DFT results

C2 adsorbed on Rh(111) with an O precoverage of 7.9 nm⁻² (in-plane cell area 1.01 nm²) was studied in rev-vdW-DF2 (remark: the layer rearranges into a higher form than its reference, and a lower one may exist; the search may have missed a lower arrangement of the layer), where its minimum adsorbate–surface C–Rh distance equals 1.99 angstrom and its C–C bond length in the adsorbate equals 1.36 angstrom.